Calculated properties

Formula, Space group, System, Method, Remark, Result
TiO2, P42/mnm, "cleavage on the (100) plane, rutile-type structure, cut between atomic planes 0.50 Å apart, with O outermost on both sides", PBEsol on rescaled r2SCAN geometries, not checked against measurements, "relaxed work of separation (both faces together, in the 1×1 cell) 1.641 J/m²; rigid work of separation (both faces together, unrelaxed) 3.24 J/m²; peak traction (in rigid separation, estimated at r2SCAN's peak opening) 25.7 GPa"
a-In-Zn-O (cation ratio In:Zn = 1:5), -, "O atom (bonded to 4 Zn; 3.63 Å from the defect) at interstitial H (charge -1; as H on metal; nearest metals Zn at 1.6 Å, Zn at 1.9 Å, Zn at 2.4 Å, Zn at 2.4 Å and Zn at 2.9 Å)", HSE06 on r2SCAN geometries, such values missed their lab check; a learned potential made the glass; usually not the lowest form at this charge, quadrupole coupling C_Q of ¹⁷O -2.42 MHz
cyclo[C(C)CHCHC(CC)CHCH]* on Ru(0001), -, -, rev-vdW-DF2, -, net Bader charge on the adsorbate -1.46 e; work function change on adsorption (one adsorbate per 1.02 nm²) -0.71 eV; highest harmonic wavenumber of the adsorbate 3073 cm-1
gaseous Ge(SiH3)⁻, -, "triplet, anion of: (silyl)germanium", ωB97X-D3(BJ), -, Ge-Si distance 2.406 Å
zinc(II) oxide (ZnO), No. 186, "mixed threading dislocation, Burgers vector 1/3⟨11-23⟩, line along [0001], glide plane (1-100), core structure: 5/7 ring, dipole array with cores 18 Å apart", HSE06 on r2SCAN geometries, "the same calculation in r2SCAN missed its lab check; the lowest core is split in two, so its energy depends on the cell; the structures' cores lie at unlike spacings", core energy above that of the lowest structure in r2SCAN 0.152 eV/Å
gaseous CMe4, -, name: neopentane, binary-encounter-Bethe (BEB) theory on Hartree-Fock orbitals with an ωB97M-V threshold, not checked against measurements, "electron-impact ionization rate coefficient (Maxwellian electrons, kT = 2 eV) 2.1e-16 m³/s; electron-impact ionization rate coefficient (Maxwellian electrons, kT = 3 eV) 2.1e-15 m³/s; electron-impact ionization rate coefficient (Maxwellian electrons, kT = 5 eV) 1.6e-14 m³/s; electron-impact ionization rate coefficient (Maxwellian electrons, kT = 10 eV) 9e-14 m³/s"
isolated neutral K–V atom pair, -, "lowest electronic state found, interaction energy divided by the bare nuclear Coulomb repulsion", scalar-relativistic r2SCAN, not checked against measurements, screening function (0.2 Å apart) 0.267; screening function (0.25 Å apart) 0.212; screening function (0.3 Å apart) 0.167; screening function (0.35 Å apart) 0.133; screening function (0.4 Å apart) 0.106; screening function (0.45 Å apart) 0.0861
"hydrogen-covered Si(001) (2×1 reconstruction, lateral strain +1.5%)", -, "neutral Sn atom on Si's site, cell area 2.44 nm²", r2SCAN+rVV10, "its k-points omit Γ, so the gap may be too wide", "highest occupied level of the slab (with Sn in the sixth atomic layer, relative to vacuum) -5.00 eV; lowest unoccupied level of the slab (with Sn in the sixth atomic layer, relative to vacuum) -3.72 eV; highest occupied level of the slab (with Sn in the ninth atomic layer, relative to vacuum) -5.00 eV; lowest unoccupied level of the slab (with Sn in the ninth atomic layer, relative to vacuum) -3.73 eV"
monoclinic HfO2, P21/c, "As on Hf's site, net spin 1 μB at charge 0 and 0 μB at charge -1", HISS, one charge is never the lowest (negative U); the host also self-traps holes; such values missed their lab check, emission width at 0 K (hole capture at charge -1) 0.50 eV
product adduct in the gas-phase ligand-exchange reaction of TiCl4 with AlH3 to give TiHCl3 and AlH2Cl, -, in the singlet electronic state, ωB97X-D3(BJ), -, entropy at 298 K and 1 bar relative to the separated reactants -125.9 J/(mol K); Ti-Al distance (additional bond between the two reactants) 2.91 Å; Ti-Al Mayer bond order (additional bond between the two reactants) 0.26; Ti-H distance (additional bond between the two reactants) 1.79 Å; Ti-H Mayer bond order (additional bond between the two reactants) 0.53; Cl-Al distance (additional bond between the two reactants) 2.23 Å
gas-phase reaction Ge(SiMe3)Cl3 → GeCl3 + SiMe3, -, -, a collision-limit estimate on PBE0-D3(BJ), not checked against measurements, log10 of an upper bound on the high-pressure rate constant in s⁻¹ (200 °C) -15.8; log10 of an upper bound on the high-pressure rate constant in s⁻¹ (300 °C) -9.6; log10 of an upper bound on the high-pressure rate constant in s⁻¹ (400 °C) -5.3
cubic yttria, -, "W atom occupying an Y lattice site, 8a site, CN = 6 (O), d_avg = 2.28 Å", r2SCAN with HSE06 band edges, such peaks were too low in GaN, emission peak if radiative (electron capture at charge +3) 1.88 eV